{"formula": "a free-standing (111) film of 5 cation layers cut from monoclinic (P21/c) ZrO2", "case": "in-plane lattice relaxed, with areas as cut, bare", "xc": "one-shot HSE06 on r2SCAN+rVV10 orbitals and geometries", "remark": "this method missed its lab check; the k-mesh can miss a band edge", "ionisation energy (from the bulk band edge, mean of both faces) [eV]": 7.92}
{"formula": "a free-standing (112) film of 8 cation layers cut from tetragonal (P42/nmc) HfO2", "case": "indexed on a 3.6 × 3.6 × 5.2 Å cell, with 1 × (3 O replaced by 2 N) on each face per 36 Å² cell", "xc": "r2SCAN+rVV10", "remark": "not checked against measurements; the film left that phase as it relaxed, and what it became depends on the search; the k-mesh can miss a band edge", "ionisation energy (face with the higher vacuum level) [eV]": 5.50, "ionisation energy (face with the lower vacuum level) [eV]": 5.47, "electron affinity (face with the higher vacuum level) [eV]": 1.40, "electron affinity (face with the lower vacuum level) [eV]": 1.37, "calculated band gap (counting any surface states) [eV]": 4.10}